Computed values

Calculations on Sr2AlNbO6 (Fm-3m) (-1% biaxial strain in the (001) plane) with HSE yield a calculated lowest direct band-gap energy E_dir of 4.578 eV, an E(ε) − E(0) of 2.804 meV per atom and an average in-plane stress (tensile positive) of -3.636 GPa.